DFT results

LDA gives an isolated sheet of h-ditungsten trinitride (3 layers) an electronic density of states near the Fermi level (within about 0.2 eV) of 0.422 states/eV per atom.